r²SCAN gives YNi<sub>2</sub>Si (space group P6<sub>3</sub>/mmc) a ρ of 6.18 g/cc, an energy above the lowest-energy combination of other phases of -4 meV/atom, an atomisation energy per atom of 5.24 eV atom⁻¹ and a DOS at E<sub>F</sub> of 0.59 per eV per atom.

r²SCAN gives La<sub>2</sub>Lu<sub>2</sub>IrAu<sub>3</sub> (space group Pmm2) (non-spin-polarized) an atomic volume of 24.2 Å^3/atom.

r²SCAN gives NaCaScF<sub>6</sub> (space group C2/c) a ρ of 3.34 g/cc, an energy above the lowest-energy combination of other phases of 40 meV/atom and an atomisation energy per atom of 5.34 eV atom⁻¹.

r²SCAN+rVV10 predicts that Rb<sub>2</sub>K<sub>2</sub>PdH<sub>4</sub> (space group I4/mmm) has a heat of formation of -0.29 eV atom⁻¹.

r²SCAN gives VRe5B3 (space group C222) a G-modulus of 186 GPa and a Young's modulus of elasticity of 479 GPa.

vdW-DF-cx predicts that Ta<sub>3</sub>TeI<sub>7</sub> (space group P3m1) has a magnetization M of 0.00 μB per atom.

r²SCAN predicts that In<sub>3</sub>S<sub>5</sub> (space group P-1) has an atomic volume of 22.5 Å^3/atom.

PBE predicts that NaLaMn<sub>2</sub>O<sub>6</sub> (space group Imma) has a magnetization M of 0.00 μB per atom.

r²SCAN gives Zr<sub>9</sub>Ni<sub>2</sub>P<sub>4</sub> (space group P4/mbm) a magnetization M of 0.00 μB per atom.

PBE predicts that Al(SO4)(OH) (space group C2/c) has a ρ of 2.82 g/cc, an energy above the lowest-energy combination of other phases of -9 meV/atom and an atomisation energy per atom of 4.85 eV atom⁻¹.

PBE gives PrPd2O4 (space group I41/a) an atomic volume of 13.1 Å^3/atom.

r²SCAN predicts that Li2AuAs (space group P3121) has a magnetization M of 0.00 μB per atom.

PBE predicts that LiFeF<sub>6</sub> (space group R-3) has a max. atomic moment of 2.14 Bohr magnetons, a magnetization of 0.00 T and an energy change from FM to the most stable non-FM ordering of -3 meV per magnetic atom.

r²SCAN+rVV10 gives NaNi<sub>2</sub>AlO<sub>6</sub> (space group C2/m) a magnetization M of 0.00 μB per atom.

r²SCAN gives uranyl oxide (space group Cmcm) a K<sub>0</sub> of 61 GPa.

r²SCAN+U gives Pb<sub>4</sub>Fe<sub>5</sub>O<sub>11</sub> (space group I-4) a max. atomic moment of 3.68 Bohr magnetons, a magnetization of 0.00 T and an energy change from FM to the most stable non-FM ordering of -174 meV per magnetic atom.

HSE06 predicts that B<sub>6</sub>S (space group R-3m) has a calculated minimum vertical gap between the valence and conduction bands of 2.96 eV.

r²SCAN predicts that AlHfF<sub>7</sub> (space group P2<sub>1</sub>) has a heat of formation of -3.97 eV atom⁻¹.

PBEsol gives Ac<sub>2</sub>CuTl (space group P4/mmm) a heat of formation of -0.21 eV atom⁻¹.

PBE gives TmPt<sub>2</sub>Cd (space group Fm-3m) (remark: 4f moments left out) a magnetization M of 0.00 μB per atom.

HSE06 predicts that TcO(SO<sub>4</sub>) (space group C2/c) has an atomic volume of 12.3 Å^3/atom.

PET-OMat, harmonic (on a structure that the potential relaxed and DFT didn't) predicts that Cs<sub>2</sub>U<sub>3</sub>Ge<sub>2</sub>O<sub>13</sub> (space group R-3m) has a minimum optical mode frequency at Γ from a machine-learning force field (MLFF, imaginary modes negative) of -53 cm-1, a highest Γ-point phonon frequency without LO-TO splitting (machine-learning potential) of 892 cm-1, a lowest phonon frequency at cell-doubling wavevectors from a machine-learning potential (negative if imaginary) of -72 cm-1, a largest imaginary phonon frequency from a machine-learning potential (given as negative, 0 if none) of -72 cm-1 and a MLIP maximum phonon frequency of 892 cm-1.

r²SCAN predicts that Na2TlBSe4 (space group I-4) has a magnetization M of 0.00 μB per atom.

r²SCAN predicts that Ti<sub>7</sub>W (space group Im-3m) has an atomic volume of 17.1 Å^3/atom.

r²SCAN gives LiCd2 (space group Immm) a magnetization M of 0.00 μB per atom.

r²SCANh gives tetragonal LaBiOS<sub>2</sub> a heat of formation of -1.96 eV atom⁻¹.

r²SCAN+U predicts that CsCuCrF<sub>6</sub> (space group Imma) has a heat of formation of -2.71 eV atom⁻¹.

PBE gives Mg<sub>4</sub>Mo<sub>3</sub>O<sub>13</sub> (space group P-43m) (non-spin-polarized) a heat of formation of -2.27 eV atom⁻¹.

HSE06 gives Cd2HfTiO6 (space group R3) a calculated minimum vertical gap between the valence and conduction bands of 4.07 eV.

r²SCAN predicts that PaIr2 (space group Fd-3m) has a heat of formation of -0.83 eV atom⁻¹.

r²SCAN gives LiAg2NbSe4 (space group P-42m) a heat of formation of -0.73 eV atom⁻¹.

HSE06 gives CrTiO<sub>3</sub> (space group R3c) a magnetization M of 0.40 μB per atom.